First-principles data

Within PBE, ordered Ge0.25Sn0.75O2 (Cmmm) (remark: doubtful) is found to have a calculated energy band gap of 0.58 eV.